Calculations on zinc blende GaN with Mg on 12.5% of the cation sites and W on 4.17% of the cation sites (stress-free, one quasi-random Ga40Mg6W2N48 cell) with DFT (LDA) (remark: not checked against measurements) yield an energy relative to the wurtzite phase of 14.2 meV per formula unit. With HSE06 on r2SCAN+rVV10 geometries, we obtain for rs-AlN doped with 8.33 cation% Si and 8.33 anion% C (stress-free, one quasi-random Al44Si4C4N44 cell) (remark: the same calculation in r2SCAN+rVV10 missed its lab check) an energy relative to the wurtzite phase of 385.7 meV per formula unit. Calculations on sphalerite-type Al0.75Sc0.25N with 2.08% Ca occupancy of the cation sites and 2.08% O occupancy of the anion sites (stress-free, one quasi-random Al35Sc12CaN47O cell) with DFT-PBEsol (remark: not checked against measurements) yield an energy relative to the wurtzite phase of 102.0 meV per formula unit. Calculations on layered hexagonal phase of GaN containing zinc at 25% and molybdenum at 8.33% of the cation sites, constrained to stay flat (stress-free, one quasi-random Ga32Zn12Mo4N48 cell) with r2SCAN+rVV10 (remark: not checked against measurements; an electronic state is unsure; a structure has almost no gap, so the k-mesh may be too coarse; a structure wasn't relaxed in its final electronic state) yield an energy relative to the wurtzite phase of 327.4 meV per formula unit. Calculations on rock salt GaN with Li on 4.17% of the cation sites and Ti on 8.33% of the cation sites (stress-free, one quasi-random Ga42Ti4Li2N48 cell) with r2SCAN+rVV10 (remark: this method missed its lab check) yield an energy relative to the wurtzite phase of 693.1 meV per formula unit. Calculations on zinc blende AlN with Si on 4.17% of the cation sites and C on 4.17% of the anion sites (stress-free, one quasi-random Al46Si2C2N46 cell) with DFT (r2SCAN) (remark: not checked against measurements) yield an energy relative to the wurtzite phase of 47.2 meV per formula unit. With DFT (r2SCAN), we obtain for Ca+Ge co-substituted rocksalt GaN (cation-site fractions: 4.17% Ca, 4.17% Ge) (stress-free, one quasi-random Ga44Ca2Ge2N48 cell) (remark: the same calculation in r2SCAN+rVV10 missed its lab check) an energy relative to the wurtzite phase of 866.5 meV per formula unit. With DFT-PBEsol, we obtain for layered hexagonal phase of Al0.75Sc0.25N containing magnesium at 2.08% and zirconium at 2.08% of the cation sites, constrained to stay flat (stress-free, one quasi-random Al34Sc12ZrMgN48 cell) (remark: not checked against measurements) an energy relative to the wurtzite phase of 66.8 meV per formula unit. With DFT (r2SCAN), we obtain for Zn0.67Mg0.33O:Hf with compensating cation vacancies, layered hexagonal with the layers fixed flat, cation-site fractions 4.17% Hf and 4.17% vacant (stress-free, one quasi-random Zn28Mg16Hf2O48 cell) (remark: not checked against measurements) an energy relative to the wurtzite phase of 19.8 meV per formula unit. Calculations on cubic rocksalt (B1) AlN with 4.17% neodymium substitution on the cation sublattice (stress-free, one quasi-random Al46Nd2N48 cell) with DFT (LDA) (remark: the same calculation in r2SCAN+rVV10 missed its lab check) yield an energy relative to the wurtzite phase of 287.1 meV per formula unit. Calculations on zinc blende AlN with Li on 2.08% of the cation sites and Hf on 4.17% of the cation sites (stress-free, one quasi-random Al45Hf2LiN48 cell) with DFT-PBEsol (remark: not checked against measurements) yield an energy relative to the wurtzite phase of 57.6 meV per formula unit. Calculations on layered hexagonal (held flat) AlN with Zn on 25% of the cation sites and Ge on 25% of the cation sites (stress-free, one quasi-random Al24Zn12Ge12N48 cell) with DFT-PBEsol (remark: not checked against measurements) yield an energy relative to the wurtzite phase of 342.3 meV per formula unit. Calculations on cubic zinc-blende GaN with 25% of the cations substituted by Zn and 8.33% by W (stress-free, one quasi-random Ga32Zn12W4N48 cell) with DFT (r2SCAN) (remark: not checked against measurements) yield an energy relative to the wurtzite phase of -40.3 meV per formula unit. Calculations on layered hexagonal (held flat) Zn0.67Mg0.33O with In on 4.17% of the cation sites and compensating vacancies on 2.08% of the cation sites (stress-free, one quasi-random Zn29Mg16In2O48 cell) with DFT (r2SCAN) (remark: not checked against measurements) yield an energy relative to the wurtzite phase of 26.3 meV per formula unit. Calculations on layered hexagonal phase of GaN containing lithium at 2.08% and titanium at 4.17% of the cation sites, constrained to stay flat (stress-free, one quasi-random Ga45Ti2LiN48 cell) with DFT-PBEsol (remark: not checked against measurements) yield an energy relative to the wurtzite phase of 397.4 meV per formula unit. With DFT (LDA), we obtain for cubic zinc-blende Al0.75Sc0.25N with 2.08% of the cations substituted by Zn and 2.08% by Hf (stress-free, one quasi-random Al34Sc12HfZnN48 cell) (remark: not checked against measurements) an energy relative to the wurtzite phase of 101.5 meV per formula unit.